Computed values

1. reaction Pt(CH3)2(CO)2(g) + 3 O3(g) → Pt(s) + 5/2 CO2(g) + 3 O2(g) + 3/2 CH4(g): ωB97M(2) with measured sublimation enthalpies (remark: the same calculation in ωB97M-V missed its lab check) change in enthalpy on reaction, ΔH, at 298 K -14.29 eV